DFT results

Within r2SCAN on HSE06 geometries, a pair made of a silicon-on-carbon antisite and gallium incorporated on the silicon sublattice (Si_C–Ga_Si) in 4H-SiC (4H polytype, charge 0, spin 1/2, on the hexagonal site of Si and the quasi-cubic site of C, about Cs symmetry, nucleus: C with 3 Si at 1.85 to 1.86 Å and 1 Ga at 1.95 Å, 3.28 Å from the atom with the most spin) (remark: in a test radical the isotropic part was over 25% off the all-electron value) is found to have an isotropic ¹³C hyperfine coupling constant of 8.73 MHz and a dipolar part of the ¹³C hyperfine interaction, (A∥ − A_iso)/2 of 4.82 MHz. A pair made of substitutional oxygen and substitutional germanium (O_C–Ge_C) in C (Fd-3m, no. 227) (charge -1, spin 1/2, about C1 symmetry, nucleus: C with 3 C at 1.48 to 1.49 Å, with the most spin) was studied in PBEsol on HSE06 geometries, where its isotropic ¹³C hyperfine coupling constant equals 116 MHz, its dipolar part of the ¹³C hyperfine interaction, (A∥ − A_iso)/2 equals 62.6 MHz and its site spin magnetisation (Voronoi-cell integration) equals 0.523 electrons.